Simulation summary

## cubic Ca3LiN [Pm-3m, cubic]
DFT-r2SCAN results
phonon-limited resistivity at 300 K along the most conductive direction (r2SCAN): 16.84 micro-ohm cm
maximum-to-minimum directional resistivity ratio from the r²SCAN functional: 1
ρ_ph(77 K) from Ziman's resistivity formula: 1.72 micro-ohm cm
r2SCAN relative temperature coefficient of the electron-phonon resistivity, d(ln ρ)/dT, at 300 K: 0.393 % per K
electron transport lifetime τ_tr at 300 K (Drude model, r2SCAN): 19.7 fs
r2SCAN plasma frequency: 3.84 eV

## hexagonal Sn3Zr5S [P6_3/mcm, hexagonal]
DFT-r2SCAN results
phonon-limited resistivity at 300 K along the most conductive direction (r2SCAN): 27.41 micro-ohm cm
maximum-to-minimum directional resistivity ratio from the r²SCAN functional: 2.77
Ziman resistivity ρ_e-ph at T = 77 K (r²SCAN): 7.30 micro-ohm cm
r2SCAN relative temperature coefficient of the electron-phonon resistivity, d(ln ρ)/dT, at 300 K: 0.364 % per K
electron transport lifetime τ_tr at 300 K (Drude model, r2SCAN): 16.1 fs
r2SCAN plasma frequency: 2.53 eV

## Sc2RuSi [Fm-3m]
DFT-r2SCAN results
phonon-limited resistivity at 300 K along the most conductive direction (r2SCAN): 32.78 micro-ohm cm
maximum-to-minimum directional resistivity ratio from the r²SCAN functional: 1
Ziman resistivity ρ_e-ph at T = 77 K (r²SCAN): 6.16 micro-ohm cm
r2SCAN relative temperature coefficient of the electron-phonon resistivity, d(ln ρ)/dT, at 300 K: 0.35 % per K
electron transport lifetime τ_tr at 300 K (Drude model, r2SCAN): 9.3 fs
r2SCAN plasma frequency: 4.02 eV

## hexagonal Pt2YB [P6_222, hexagonal]
DFT-r2SCAN results
phonon-limited resistivity at 300 K along the most conductive direction (r2SCAN): 42.83 micro-ohm cm
maximum-to-minimum directional resistivity ratio from the r²SCAN functional: 2.32
Ziman resistivity ρ_e-ph at T = 77 K (r²SCAN): 12.03 micro-ohm cm
phonon-limited TCR at 300 K: 0.382 % per K
electron transport lifetime τ_tr at 300 K (Drude model, r2SCAN): 27.1 fs
r2SCAN plasma frequency: 1.62 eV

## L12 Al3Sc
DFT-r2SCAN results
phonon-limited resistivity at 300 K along the most conductive direction (r2SCAN): 6.29 micro-ohm cm
maximum-to-minimum directional resistivity ratio from the r²SCAN functional: 1
ρ_ph(77 K) from Ziman's resistivity formula: 0.45 micro-ohm cm
r2SCAN relative temperature coefficient of the electron-phonon resistivity, d(ln ρ)/dT, at 300 K: 0.41 % per K
electron transport lifetime τ_tr at 300 K (Drude model, r2SCAN): 22.1 fs
r2SCAN plasma frequency: 5.93 eV

## orthorhombic BeThLaSi3 [Imm2, orthorhombic]
DFT-r2SCAN results
phonon-limited resistivity at 300 K along the most conductive direction (r2SCAN): 13.94 micro-ohm cm
maximum-to-minimum directional resistivity ratio from the r²SCAN functional: 1.69
Ziman resistivity ρ_e-ph at T = 77 K (r²SCAN): 2.15 micro-ohm cm
electron transport lifetime τ_tr at 300 K (Drude model, r2SCAN): 16.2 fs
r2SCAN plasma frequency: 3.99 eV
ρ(300 K) for 8 nm × 8 nm wire from r2SCAN: 27.4 micro-ohm cm

## orthorhombic Ga2Zr [Cmmm, orthorhombic]
DFT-r2SCAN results
phonon-limited resistivity at 300 K along the most conductive direction (r2SCAN): 16.70 micro-ohm cm

## Li2MgAl [F-43m]
DFT-r2SCAN results
phonon-limited resistivity at 300 K along the most conductive direction (r2SCAN): 7.77 micro-ohm cm
maximum-to-minimum directional resistivity ratio from the r²SCAN functional: 1
Ziman resistivity ρ_e-ph at T = 77 K (r²SCAN): 0.86 micro-ohm cm
r2SCAN relative temperature coefficient of the electron-phonon resistivity, d(ln ρ)/dT, at 300 K: 0.39 % per K
electron transport lifetime τ_tr at 300 K (Drude model, r2SCAN): 15.8 fs
r2SCAN plasma frequency: 6.31 eV

## Y4CS3 [I4/mmm]
DFT-r2SCAN results
phonon-limited resistivity at 300 K along the most conductive direction (r2SCAN): 23.91 micro-ohm cm
phonon-limited resistivity–density product at 300 K: 125.3 μΩ cm g/cm³

## cubic Al4Ir3Os [Im-3m, cubic]
DFT-r2SCAN results
phonon-limited resistivity at 300 K along the most conductive direction (r2SCAN): 1.82 micro-ohm cm
maximum-to-minimum directional resistivity ratio from the r²SCAN functional: 1
Ziman resistivity ρ_e-ph at T = 77 K (r²SCAN): 0.24 micro-ohm cm
r2SCAN relative temperature coefficient of the electron-phonon resistivity, d(ln ρ)/dT, at 300 K: 0.395 % per K
electron transport lifetime τ_tr at 300 K (Drude model, r2SCAN): 75.7 fs
r2SCAN plasma frequency: 5.95 eV

## rhombohedral Mo3P2S2 [R3m, rhombohedral]
DFT-r2SCAN results
phonon-limited resistivity at 300 K along the most conductive direction (r2SCAN): 20.40 micro-ohm cm
maximum-to-minimum directional resistivity ratio from the r²SCAN functional: 227.15
Ziman resistivity ρ_e-ph at T = 77 K (r²SCAN): 2.73 micro-ohm cm
r2SCAN relative temperature coefficient of the electron-phonon resistivity, d(ln ρ)/dT, at 300 K: 0.41 % per K
electron mean free time in the Drude model at 300 K: 18.4 fs
r2SCAN plasma frequency: 2.95 eV

## rhombohedral Be2Ni2CoSi2 [R-3m, rhombohedral]
DFT-r2SCAN results
phonon-limited resistivity at 300 K along the most conductive direction (r2SCAN): 4.71 micro-ohm cm
maximum-to-minimum directional resistivity ratio from the r²SCAN functional: 1.59
Ziman resistivity ρ_e-ph at T = 77 K (r²SCAN): 0.35 micro-ohm cm
phonon-limited TCR at 300 K: 0.45 % per K
electron transport lifetime τ_tr at 300 K (Drude model, r2SCAN): 43.7 fs
r2SCAN plasma frequency: 4.56 eV